First-principles data

crystal, symmetry, functional, volume [Å³/atom]
CdMg2ZnTe4, Pmm2, PET-OMat-S (machine-learned potential), 34
AsTe2, "C2/m, #12", r2SCAN, 33